[PET-OMat-S (machine-learned potential)] Hf-Ag compound HfAg3 (P6_3/mmc): lowest optical phonon at the zone centre (negative if imaginary) = 26.98 cm⁻¹
[PBEsol] wurtzite InSb, -1% biaxial strain in the (0001) plane: lowest optical phonon at the zone centre (negative if imaginary) = 27.04 cm⁻¹
[MACE-MPA-0 (machine-learned potential)] GeC (P3m1), -4.5% biaxial strain in the (0001) plane, other dimensions held: lowest optical phonon at the zone centre (negative if imaginary) = 89.32 cm⁻¹
[rev-vdW-DF2] Ge2Si (I-4m2), +2% biaxial strain in the (110) plane: lowest optical phonon at the zone centre (negative if imaginary) = 78.97 cm⁻¹
[PBEsol] TiSiC2 (P6_3mc), -3% biaxial strain in the (0001) plane: lowest optical phonon at the zone centre (negative if imaginary) = 75.06 cm⁻¹
[rVV10] SnAsBr (P3m1): lowest optical phonon at the zone centre (negative if imaginary) = 22.11 cm⁻¹
[PBE] lead magnesium selenide (Pb3MgSe4) (R-3m): lowest optical phonon at the zone centre (negative if imaginary) = 37.11 cm⁻¹
[PET-OMAD-S (machine-learned potential)] B11 AgZr, -1.5% biaxial strain in the (100) plane, other dimensions held: lowest optical phonon at the zone centre (negative if imaginary) = 133.8 cm⁻¹
[MACE-MPA-0 (machine-learned potential)] Mn2Fe3 (Fmmm): lowest optical phonon at the zone centre (negative if imaginary) = 60.50 cm⁻¹
[PET-MAD-S 1.6+D3(BJ) (machine-learned potential)] rock-salt AgBr (Fm-3m), +0.5% biaxial strain in the (111) plane: lowest optical phonon at the zone centre (negative if imaginary) = 82.69 cm⁻¹
[LDA] zinc-blende AlP, -1.5% uniaxial strain along [110]: lowest optical phonon at the zone centre (negative if imaginary) = 445.7 cm⁻¹
[r²SCAN] In4SeS3 (Pm): lowest optical phonon at the zone centre (negative if imaginary) = 40.00 cm⁻¹